| crystal | space group | theory | result |
|---|---|---|---|
| BiCa<sub>2</sub>Na<sub>3</sub>O<sub>6</sub> | Fddd, #70 | r2SCAN | field gradient Vzz (Ca) 2.43 ×10²¹ V/m²; field gradient's asymmetry (Ca) 0.16; quadrupole coupling size (Ca) 2.39 MHz; highest NQR line (Ca) 0.512 MHz; field gradient Vzz (Bi) 2.82 ×10²¹ V/m²; field gradient's asymmetry (Bi) 0.94 |
| CuP2O6 | C2/c | r2SCAN+U | field gradient Vzz (Cu) -16.3 ×10²¹ V/m²; field gradient's asymmetry (Cu) 0.03; quadrupole coupling size (Cu) 86.7 MHz; highest NQR line (Cu) 43.4 MHz; field gradient Vzz (P) -6.64 ×10²¹ V/m²; field gradient's asymmetry (P) 0.62 |
| F<sub>6</sub>LiPdRb | P312, #149 | r2SCAN | field gradient Vzz (Rb) -7.17 ×10²¹ V/m²; field gradient's asymmetry (Rb) 0.00; quadrupole coupling size (Rb) 23.2 MHz; highest NQR line (Rb) 11.6 MHz; field gradient Vzz (Li) 0.012 ×10²¹ V/m²; field gradient's asymmetry (Li) 0.00 |
| CoNaO<sub>6</sub>SmW | P2<sub>1</sub>, #4 | r2SCAN+U | field gradient Vzz (Na) -0.69 ×10²¹ V/m²; field gradient's asymmetry (Na) 0.62; quadrupole coupling size (Na) 1.74 MHz; highest NQR line (Na) 0.922 MHz; field gradient Vzz (Co) 9.89 ×10²¹ V/m²; field gradient's asymmetry (Co) 0.19 |
| La5AgAl4 | P4/mmm | r2SCAN | field gradient Vzz (Ag) -3.01 ×10²¹ V/m²; field gradient's asymmetry (Ag) 0.00 |
| SrMg3In4 | P4/mmm | r2SCAN | field gradient Vzz (Sr) -0.66 ×10²¹ V/m²; field gradient's asymmetry (Sr) 0.00; quadrupole coupling size (Sr) 4.84 MHz; highest NQR line (Sr) 0.807 MHz; field gradient Vzz (In) 2.60 ×10²¹ V/m²; field gradient's asymmetry (In) 0.95 |
| AgTe<sub>2</sub> | Pnnm, #58 | r2SCAN+rVV10 | field gradient Vzz (Ag) -1.09 ×10²¹ V/m²; field gradient's asymmetry (Ag) 0.53; field gradient Vzz (Te) 48.9 ×10²¹ V/m²; field gradient's asymmetry (Te) 0.19 |
| Gd4RhIn | F-43m | r2SCAN | field gradient Vzz (Rh) 10.7 ×10²¹ V/m²; field gradient's asymmetry (Rh) 0.24; field gradient Vzz (In) 9.37 ×10²¹ V/m²; field gradient's asymmetry (In) 0.00; quadrupole coupling size (In) 175 MHz; highest NQR line (In) 29.2 MHz |
| CaNbO<sub>3</sub> | P-1, #2 | r2SCAN | field gradient Vzz (Ca) 1.60 ×10²¹ V/m²; field gradient's asymmetry (Ca) 0.24; quadrupole coupling size (Ca) 1.58 MHz; highest NQR line (Ca) 0.336 MHz; field gradient Vzz (Nb) -3.33 ×10²¹ V/m²; field gradient's asymmetry (Nb) 0.53 |
| C15H18N2O4S | P-1 | r2SCAN+rVV10 | field gradient Vzz (S) 3.61 ×10²¹ V/m²; field gradient's asymmetry (S) 0.23; quadrupole coupling size (S) 6.05 MHz; highest NQR line (S) 3.05 MHz |
| NaP<sub>2</sub>S<sub>6</sub>Sb | P2<sub>1</sub>, #4 | r2SCAN | field gradient Vzz (Na) -0.46 ×10²¹ V/m²; field gradient's asymmetry (Na) 0.20; quadrupole coupling size (Na) 1.15 MHz; highest NQR line (Na) 0.581 MHz; field gradient Vzz (Sb) -18.2 ×10²¹ V/m²; field gradient's asymmetry (Sb) 0.10 |
| OPt<sub>2</sub>Sc<sub>6</sub> | P2<sub>1</sub>/c, #14 | r2SCAN | field gradient Vzz (O) -1.07 ×10²¹ V/m²; field gradient's asymmetry (O) 0.23; quadrupole coupling size (O) 0.660 MHz; highest NQR line (O) 0.196 MHz |